Computed values

- bare Mo(110), reaction Hf(NMe2)4 → C8H23HfN4* + H* (by C-H scission; Hf(NMe2)4 = tetrakis(dimethylamido)hafnium) at a full inhibitor layer of acetylacetone (enol) (bound by Hacac → C5H7O2* + ½ H2; 3.3 per nm²), 1.54 nm² cell: r2SCAN+rVV10 net Bader charge of the reacting Mo atom at the TS 0.20 e, net Bader charge of the reacting C atom at the TS 0.53 e, net Bader charge of the reacting H atom at the TS -0.32 e